Crystal, Case, Method, Remark, ΔG° at 25 °C [kJ/mol]
"the aqueous conversion of [Cu(SO4)(OH)(H2O)3]⁻ (square pyramidal, doublet, ligand bound by 1 sulfuryl O) to [Cu(SO4)(OH)(H2O)2]⁻ (square planar, doublet, ligand bound by 1 sulfuryl O)", "balanced by liquid water; ligand, in any protonation state: sulfate", LC-ωPBE-D3(BJ)/SMD//B3LYP-D4 with no outer waters, not checked against measurements, 1.7
"aqueous conversion of [Ga(C2H7O7P2)(H2O)4]²⁺ (octahedral, singlet, ligand bound by 2 phosphoryl O, protonated at alcohol O and phosphoryl O ×3) to [Ga(C2H7O7P2)(H2O)5]²⁺ (octahedral, singlet, ligand bound by 1 phosphoryl O, protonated at alcohol O and phosphoryl O ×3)", "balanced by liquid water; ligand, in any protonation state: 1-hydroxyethane-1,1-diphosphonate", r2SCAN-D4/SMD//B3LYP-D4 with no outer waters, not checked against measurements, 4.4
"aqueous conversion of [Zr(OH)4(H2O)2] (distorted octahedral, singlet) to [Zr(OH)4(H2O)3] (capped octahedral, singlet)", reaction balanced with liquid water, PBE0-D3(BJ)/SMD//B3LYP-D4 with no outer waters, not checked against measurements, 32.0
"aqueous conversion of [GeCl2(OH)2(H2O)] (trigonal bipyramidal, singlet) to [GeCl2(OH)2] (tetrahedral, singlet)", reaction balanced with liquid water, r2SCAN-D4/SMD//B3LYP-D4 with no outer waters, not checked against measurements, -14.7
"aqueous conversion of [CeF4(H2O)2]⁻ (distorted octahedral, doublet) to [CeF4(H2O)]⁻ (trigonal bipyramidal, doublet)", reaction balanced with liquid water, ωB97M-V/SMD//B3LYP-D4 with no outer waters, not checked against measurements, -6.8
"aqueous conversion of [VO(H3SiO4)(OH)(H2O)3]⁺ (distorted octahedral, singlet, ligand bound by 1 O, protonated at O ×3) to [VO(H3SiO4)(OH)(H2O)2]⁺ (square pyramidal, singlet, ligand bound by 1 O, protonated at O ×3)", "balanced by liquid water; ligand, in any protonation state: silicate", ωB97M-V/SMD//B3LYP-D4 with no outer waters, not checked against measurements, 13.4
"aqueous conversion of [Si(C6H6O7)(OH)2(H2O)] (trigonal bipyramidal, singlet, ligand bound by 1 alcohol O and 1 carboxyl O, protonated at carboxyl O ×2) to [Si(C6H6O7)(OH)2] (tetrahedral, singlet, ligand bound by 1 alcohol O and 1 carboxyl O, protonated at carboxyl O ×2)", "balanced by liquid water; ligand, in any protonation state: citrate", ωB97M-V/SMD//B3LYP-D4 with 12 explicit outer waters and a learned potential's vibrations, not checked against measurements; unsure by about 10 kJ/mol, 26.0
"aqueous conversion of [Pb(C3H4N2)(OH)(H2O)2]⁺ (distorted seesaw, singlet, ligand bound by 1 ring N, protonated at ring N) to [Pb(C3H4N2)(OH)]⁺ (bent, singlet, ligand bound by 1 ring N, protonated at ring N)", "balanced by liquid water; ligand, in any protonation state: pyrazole", r2SCAN-D4/SMD//B3LYP-D4 with no outer waters, not checked against measurements, 14.8
"aqueous conversion of [WOF3(H2O)2] (distorted octahedral, doublet) to [WOF3(H2O)] (square pyramidal, doublet)", reaction balanced with liquid water, LC-ωPBE-D3(BJ)/SMD//B3LYP-D4 with no outer waters, not checked against measurements, 15.6
"aqueous conversion of [Sn(H2PO4)(H2O)4]⁺ (roughly square pyramidal, singlet, ligand bound by 1 phosphoryl O, protonated at phosphoryl O ×2) to [Sn(H2PO4)(H2O)3]⁺ (seesaw, singlet, ligand bound by 1 phosphoryl O, protonated at phosphoryl O ×2)", "balanced by liquid water; ligand, in any protonation state: phosphate", ωB97M-V/SMD//B3LYP-D4 with no outer waters, not checked against measurements, -7.7
"aqueous conversion of [FeCl2(OH)(H2O)2] (distorted trigonal bipyramidal, sextet) to [FeCl2(OH)(H2O)] (tetrahedral, sextet)", reaction balanced with liquid water, r2SCAN-D4/SMD//B3LYP-D4 with no outer waters, not checked against measurements, -0.5
"aqueous conversion of [Cu(SO4)(H2O)5] (octahedral, doublet, ligand bound by 1 sulfuryl O) to [Cu(SO4)(H2O)4] (square pyramidal, doublet, ligand bound by 1 sulfuryl O)", "balanced by liquid water; ligand, in any protonation state: sulfate", r2SCAN-D4/SMD//B3LYP-D4 with no outer waters, not checked against measurements, -4.0
"the aqueous conversion of [Ni(C7H3NO4)(H2O)3] (octahedral, triplet, ligand bound by 2 carboxyl O and 1 ring N) to [Ni(C7H3NO4)(H2O)4] (octahedral, triplet, ligand bound by 1 carboxyl O and 1 ring N)", "balanced by liquid water; ligand, in any protonation state: dipicolinate", LC-ωPBE-D3(BJ)/SMD//B3LYP-D4 with no outer waters, not checked against measurements, 23.8
"aqueous conversion of [PbF(H2O)3]⁺ (distorted seesaw, singlet) to [PbF(H2O)4]⁺ (square pyramidal, singlet)", reaction balanced with liquid water, LC-ωPBE-D3(BJ)/SMD//B3LYP-D4 with no outer waters, not checked against measurements, 11.7
"aqueous conversion of [Cu(C3H6NO3)(H2O)4]⁺ (octahedral, doublet, ligand bound by 1 amine N and 1 carboxyl O, protonated at alcohol O) to [Cu(C3H6NO3)(H2O)3]⁺ (square pyramidal, doublet, ligand bound by 1 amine N and 1 carboxyl O, protonated at alcohol O)", "balanced by liquid water; ligand, in any protonation state: L-serinate", r2SCAN-D4/SMD//B3LYP-D4 with no outer waters, not checked against measurements, -0.6
"aqueous conversion of [Cu(C6H5O7)(H2O)3]⁻ (octahedral, doublet, ligand bound by 1 alcohol OH and 2 carboxyl O, protonated at coordinated alcohol O) to [Cu(C6H5O7)(H2O)2]⁻ (square pyramidal, doublet, ligand bound by 1 alcohol OH and 2 carboxyl O, protonated at coordinated alcohol O)", "balanced by liquid water; ligand, in any protonation state: citrate", ωB97M-V/SMD//B3LYP-D4 with no outer waters, not checked against measurements, -0.7
aqueous-phase transformation of octahedral [GaF₄(H₂O)₂]⁻ (S = 0) into trigonal bipyramidal [GaF₄(H₂O)]⁻ (S = 0), reaction balanced with liquid water, ωB97M-V/SMD//B3LYP-D4 with 12 explicit outer waters and a learned potential's vibrations, not checked against measurements; unsure by about 10 kJ/mol, 37.0
"aqueous conversion of [Zn(S2O3)(H2O)5] (octahedral, singlet, ligand bound by 1 S) to [Zn(S2O3)(H2O)4] (trigonal bipyramidal, singlet, ligand bound by 1 S)", "balanced by liquid water; ligand, in any protonation state: thiosulfate", r2SCAN-D4/SMD//B3LYP-D4 with no outer waters, not checked against measurements, 2.0
"aqueous conversion of [Ru(OH)3(H2O)3]⁺ (octahedral, triplet) to [Ru(OH)3(H2O)3]⁺ (octahedral, singlet)", -, PBE0-D3(BJ)/SMD//B3LYP-D4 with no outer waters, not checked against measurements, 15.7
conversion of singlet octahedral [InCl₂(H₂O)₄]⁺ to singlet trigonal bipyramidal [InCl₂(H₂O)₃]⁺ in aqueous solution, reaction balanced with liquid water, ωB97M-V/SMD//B3LYP-D4 with no outer waters, not checked against measurements, 22.5
"the aqueous conversion of [Cd(SO4)(H2O)5] (octahedral, singlet, ligand bound by 1 sulfuryl O) to [Cd(SO4)(H2O)4] (trigonal bipyramidal, singlet, ligand bound by 1 sulfuryl O)", "balanced by liquid water; ligand, in any protonation state: sulfate", r2SCAN-D4/SMD//B3LYP-D4 with no outer waters, not checked against measurements, 17.4
"the aqueous conversion of [Cu(C6H5O7)(OH)(H2O)]²⁻ (distorted square pyramidal, doublet, ligand bound by 1 alcohol OH and 2 carboxyl O, protonated at coordinated alcohol O) to [Cu(C6H5O7)(OH)(H2O)2]²⁻ (square pyramidal, doublet, ligand bound by 1 alcohol OH and 1 carboxyl O, protonated at coordinated alcohol O)", "balanced by liquid water; ligand, in any protonation state: citrate", ωB97M-V/SMD//B3LYP-D4 with no outer waters, not checked against measurements, 16.2
"aqueous conversion of [TiF(H2O)5]³⁺ (octahedral, singlet) to [TiF(H2O)6]³⁺ (pentagonal bipyramidal, singlet)", reaction balanced with liquid water, ωB97M-V/SMD//B3LYP-D4 with no outer waters, not checked against measurements, 8.9
"aqueous conversion of [Sc(NH3)(OH)(H2O)4]²⁺ (octahedral, singlet) to [Sc(NH3)(OH)(H2O)5]²⁺ (pentagonal bipyramidal, singlet)", reaction balanced with liquid water, LC-ωPBE-D3(BJ)/SMD//B3LYP-D4 with no outer waters, not checked against measurements, 19.5